DFT results

* WTi7Si5Ge3 (Pm), neutral V_Si (site 2 of 5), 32-atom cell: GGA-PBEsol mean outward shift of the defect site's first shell of neighbours -0.024 Å, largest shift of a host atom 0.298 Å
* Ta2Ir2AlSb(110) surface (I-42d), 8.6 Å film: r²SCAN theoretical band gap 0.00 eV